Crystal & Symmetry & Functional & Remark & Result \\
\hline
tetragonal Mg$_{2}$SiGeAs$_{4}$ & I-4 & MACE-MPA-0 (machine-learned potential) & - & Hill-averaged shear modulus G$_{H}$ 22.13 GPa; isotropic Young's modulus in the Voigt–Reuss–Hill (VRH) scheme 59.22 GPa; stiffness matrix element C11 93.42 GPa; stiffness matrix element C12 57.37 GPa; stiffness matrix element C13 52.55 GPa; stiffness matrix element C33 59.88 GPa \\
trigonal Sc$_{2}$MnCo$_{2}$Sn & P-3m1 & MACE-MPA-0 (machine-learned potential) & - & Hill-averaged shear modulus G$_{H}$ 55.75 GPa; isotropic Young's modulus in the Voigt–Reuss–Hill (VRH) scheme 139.1 GPa; stiffness matrix element C11 167.3 GPa; stiffness matrix element C12 43.45 GPa; stiffness matrix element C13 50.84 GPa; stiffness matrix element C33 207.4 GPa \\
orthorhombic InGaTe$_{5}$ & Cmc2$_{1}$ & PET-MAD-S 1.6+D3(BJ) (machine-learned potential) & - & Hill-averaged shear modulus G$_{H}$ 9.85 GPa; isotropic Young's modulus in the Voigt–Reuss–Hill (VRH) scheme 25.12 GPa; maximum phonon frequency at Γ (simulation cell) 231.8 1/cm; Poisson's ratio (Voigt–Reuss–Hill average) 0.276 \\
orthorhombic RuPtCuAl$_{3}$ & Amm2 & PET-MAD-S 1.6 (machine-learned potential) & - & Hill-averaged shear modulus G$_{H}$ 72.55 GPa; isotropic Young's modulus in the Voigt–Reuss–Hill (VRH) scheme 187.3 GPa; Poisson's ratio (Voigt–Reuss–Hill average) 0.290; speed of sound (longitudinal, polycrystalline) 5.301 km/s; S-wave velocity of the polycrystalline material 2.881 km/s; elastic Debye temperature θ$_{D}$ 397.5 K \\
InGa3P2Sb2 & R3m & PET-OMat-S (machine-learned potential) & - & Hill-averaged shear modulus G$_{H}$ 26.17 GPa; isotropic Young's modulus in the Voigt–Reuss–Hill (VRH) scheme 66.71 GPa; stiffness matrix element C11 81.15 GPa; stiffness matrix element C12 29.09 GPa; stiffness matrix element C13 29.46 GPa; stiffness matrix element C33 109.0 GPa \\
tetragonal In$_{5}$GaS$_{8}$ & I-4 & PET-OMAD-S (machine-learned potential) & - & Hill-averaged shear modulus G$_{H}$ 19.65 GPa; isotropic Young's modulus in the Voigt–Reuss–Hill (VRH) scheme 51.76 GPa; stiffness matrix element C11 75.12 GPa; stiffness matrix element C12 34.17 GPa; stiffness matrix element C13 34.95 GPa; stiffness matrix element C33 66.01 GPa \\
trigonal Hf$_{3}$Pt$_{2}$ & P-3m1 & PET-MAD-S 1.6 (machine-learned potential) & - & Hill-averaged shear modulus G$_{H}$ 19.48 GPa; isotropic Young's modulus in the Voigt–Reuss–Hill (VRH) scheme 55.84 GPa; stiffness matrix element C11 197.8 GPa; stiffness matrix element C12 142.3 GPa; stiffness matrix element C13 122.4 GPa; stiffness matrix element C33 136.9 GPa \\
rhombohedral GeSi$_{9}$ & R3m & PET-MAD-S 1.6 (machine-learned potential) & - & Hill-averaged shear modulus G$_{H}$ 54.59 GPa; isotropic Young's modulus in the Voigt–Reuss–Hill (VRH) scheme 135.0 GPa; stiffness matrix element C11 166.3 GPa; stiffness matrix element C12 50.27 GPa; stiffness matrix element C13 40.30 GPa; stiffness matrix element C33 175.5 GPa \\
trigonal Cs$_{3}$FI$_{2}$ & P-3m1 & SevenNet-0 (machine-learned potential) & doubtful: it relaxed to a cell whose proportions differ from the given one's by over 8% & Hill-averaged shear modulus G$_{H}$ 4.58 GPa; isotropic Young's modulus in the Voigt–Reuss–Hill (VRH) scheme 12.38 GPa; stiffness matrix element C11 22.17 GPa; stiffness matrix element C12 17.22 GPa; stiffness matrix element C13 7.15 GPa; stiffness matrix element C33 20.15 GPa \\
Mg2Cd2Zn2TeSe5 & Pm & PET-OMat-S (machine-learned potential) & - & Hill-averaged shear modulus G$_{H}$ 16.90 GPa; isotropic Young's modulus in the Voigt–Reuss–Hill (VRH) scheme 44.98 GPa; maximum phonon frequency at Γ (simulation cell) 294.0 1/cm; ΔH$_{mix}$ relative to MgCdZnTe$_{3}$ (R3m) and MgCdZnSe$_{3}$ (R3m) 29.30 meV atom⁻¹; Poisson's ratio (Voigt–Reuss–Hill average) 0.331; speed of sound (longitudinal, polycrystalline) 3.817 km/s \\
ZnCN2 & R-3m & vdW-DF-cx & - & Hill-averaged shear modulus G$_{H}$ 27.47 GPa; isotropic Young's modulus in the Voigt–Reuss–Hill (VRH) scheme 76.84 GPa; stiffness matrix element C11 168.8 GPa; stiffness matrix element C12 68.94 GPa; stiffness matrix element C13 87.09 GPa \\
orthorhombic Sr$_{4}$N$_{2}$Se & Cmcm & PET-OMat-S (machine-learned potential) & - & Hill-averaged shear modulus G$_{H}$ 25.34 GPa; isotropic Young's modulus in the Voigt–Reuss–Hill (VRH) scheme 64.56 GPa; Poisson's ratio (Voigt–Reuss–Hill average) 0.274; speed of sound (longitudinal, polycrystalline) 4.291 km/s; S-wave velocity of the polycrystalline material 2.394 km/s; elastic Debye temperature θ$_{D}$ 273.0 K \\